Q: What does DFT (r2SCAN) give for monoclinic sodium lead mercury fluoride (Na₂PbHgF₈) (space group P2/m, No. 10)?
A: The first-neighbor distance r(Hg–F) is 2.04 Å, the first-neighbor distance r(Pb–F) is 2.06 Å and the first-neighbor distance r(Na–F) is 2.27 Å.

Q: What does DFT (r2SCAN) give for monoclinic potassium plutonium titanium sulfide (K₃Pu₂TiS₆) (space group C2/m, No. 12)?
A: The first-neighbor distance r(Ti–S) is 2.58 Å, the first-neighbor distance r(Pu–S) is 2.79 Å and the first-neighbor distance r(K–S) is 3.14 Å.

Task: estimate the DFT (r2SCAN) result for monoclinic barium aluminum silicide (Ba₂Al₂Si₃) (space group C2/m, No. 12).
Answer: shortest Si–Si distance 2.29 Å, first-neighbor distance r(Al–Si) 2.55 Å and first-neighbor distance r(Ba–Si) 3.22 Å

Task: estimate the r²SCAN+rVV10 result for BiOF (space group Pnma).
Answer: first-neighbor distance r(Bi–O) 2.23 Å and first-neighbor distance r(Bi–F) 2.37 Å

Task: estimate the r²SCAN+U result for monoclinic EuVP₂O₈ (space group C2/m, No. 12).
Answer: first-neighbor distance r(P–O) 1.52 Å, first-neighbor distance r(V–O) 1.87 Å and first-neighbor distance r(Eu–O) 2.47 Å

Task: estimate the r²SCAN+rVV10 result for tetragonal actinium gold bromide (AcAu₂Br₈) (space group I422, No. 97).
Answer: first-neighbor distance r(Au–Br) 2.51 Å and first-neighbor distance r(Ac–Br) 3.15 Å

Task: estimate the DFT (r2SCAN) result for cubic cobalt manganese sulfide (CoMn₅S₈) (space group F4̄3m, No. 216).
Answer: first-neighbor distance r(Co–S) 2.26 Å and first-neighbor distance r(Mn–S) 2.33 Å

Task: estimate the DFT (r2SCAN) result for tetragonal intermetallic ScMg₂Ag₃ (space group P4/mmm, No. 123).
Answer: first-neighbor distance r(Mg–Ag) 2.87 Å and first-neighbor distance r(Sc–Ag) 2.94 Å

Task: estimate the DFT (r2SCAN) result for orthorhombic LaSrON (space group Pmma, No. 51).
Answer: first-neighbor distance r(La–N) 2.31 Å, first-neighbor distance r(La–O) 2.49 Å and first-neighbor distance r(Sr–O) 2.51 Å

Q: What does r²SCAN+U give for VO(SO4) (space group P-1)?
A: The first-neighbor distance r(S–O) is 1.45 Å and the first-neighbor distance r(V–O) is 1.63 Å.

Task: estimate the r²SCAN+rVV10 result for monoclinic C₁₂H₁₄O₄Zn (space group Cc, No. 9).
Answer: first-neighbor distance r(H–C) 1.09 Å, first-neighbor distance r(C–O) 1.26 Å, shortest C–C distance 1.51 Å and first-neighbor distance r(Zn–O) 1.93 Å

Q: What does DFT (r2SCAN) give for rhombohedral intermetallic Ba₂Sn₇ (space group R3̄m, No. 166)?
A: The shortest Sn–Sn distance is 3.17 Å and the first-neighbor distance r(Ba–Sn) is 3.74 Å.

Task: estimate the r²SCAN+rVV10 result for C4H8Cl3MnN (space group Cmc21).
Answer: first-neighbor distance r(N–H) 1.03 Å, first-neighbor distance r(H–C) 1.08 Å, first-neighbor distance r(H–Cl) 2.35 Å and first-neighbor distance r(Mn–Cl) 2.51 Å

Task: estimate the DFT (r2SCAN) result for ZrCoPtIn (space group F-43m).
Answer: first-neighbor distance r(Co–In) 2.81 Å, first-neighbor distance r(Zr–Co) 2.81 Å and first-neighbor distance r(Zr–Pt) 2.81 Å

Task: estimate the DFT (r2SCAN) result for tetragonal thallium silver magnesium fluoride (TlAgMgF₆) (space group P4₂nm, No. 102).
Answer: first-neighbor distance r(Mg–F) 1.99 Å, first-neighbor distance r(Tl–F) 2.17 Å and first-neighbor distance r(Ag–F) 2.34 Å

Q: What does r²SCAN+U give for triclinic Mo₂O₁₃P₃ (space group P1̄, No. 2)?
A: The first-neighbor distance r(P–O) is 1.48 Å and the first-neighbor distance r(Mo–O) is 1.66 Å.